Computed values

We ran r2SCAN on BaSr2F6 (I4/mmm) (at 300 K) and found that its median heat-carrier MFP is 29 nm, its median phonon group velocity (heat-carrying modes) is 2.5 km/s and its median τph (heat carriers) is 11 ps.
We ran r²SCAN+rVV10 on Bi4Se3S3 (Pmc21) (at 300 K) and found that its median heat-carrier MFP is 16 nm, its median phonon group velocity (heat-carrying modes) is 1.3 km/s and its median τph (heat carriers) is 11 ps.
When monoclinic KLa2NbO6 (C2/m) (at a temperature of 300 K) is calculated with r2SCAN, the median heat-carrier MFP is 33 nm, the median phonon group velocity (heat-carrying modes) is 2.7 km/s and the median τph (heat carriers) is 11 ps.
We ran r2SCAN on orthorhombic AlCrS3 (Pnma) (at a temperature of 600 K) and found that its median heat-carrier MFP is 47 nm, its median phonon group velocity (heat-carrying modes) is 2.9 km/s and its median τph (heat carriers) is 15 ps.
We ran r2SCAN on orthorhombic MgAlCrS4 (Imma) (at a temperature of 600 K) and found that its median heat-carrier MFP is 41 nm, its median phonon group velocity (heat-carrying modes) is 3.7 km/s and its median τph (heat carriers) is 10 ps.
When orthorhombic VO (Pmmn) (at a temperature of 600 K) is calculated with r²SCAN+U, the median heat-carrier MFP is 29 nm, the median phonon group velocity (heat-carrying modes) is 3.6 km/s and the median τph (heat carriers) is 6.4 ps.
When monoclinic Li2FeSiO4 (P21/c) (at a temperature of 300 K) is calculated with r²SCAN+U, the median heat-carrier MFP is 75 nm, the median phonon group velocity (heat-carrying modes) is 3.4 km/s and the median τph (heat carriers) is 18 ps.
When monoclinic BaAgN (C2/m) (at a temperature of 300 K) is calculated with r²SCAN+rVV10, the median heat-carrier MFP is 11 nm, the median phonon group velocity (heat-carrying modes) is 1.5 km/s and the median τph (heat carriers) is 6.7 ps.
When orthorhombic Nd2SnS5 (Pbam) (at a temperature of 300 K) is calculated with r2SCAN, the median heat-carrier MFP is 14 nm, the median phonon group velocity (heat-carrying modes) is 2.2 km/s and the median τph (heat carriers) is 6.1 ps.
We ran r2SCAN on AgBi2RuO8 (Cmmm) (at 300 K) and found that its median heat-carrier MFP is 30 nm, its median phonon group velocity (heat-carrying modes) is 2.6 km/s and its median τph (heat carriers) is 9.6 ps.
We ran r2SCAN on LiLaTiO4 (P4/nmm) (at 600 K) and found that its median heat-carrier MFP is 4.2 nm, its median phonon group velocity (heat-carrying modes) is 3.2 km/s and its median τph (heat carriers) is 1.6 ps.
We ran r²SCAN+rVV10 on Cd4TeSe3 (P-43m) (at 300 K) and found that its median heat-carrier MFP is 80 nm, its median phonon group velocity (heat-carrying modes) is 1.7 km/s and its median τph (heat carriers) is 62 ps.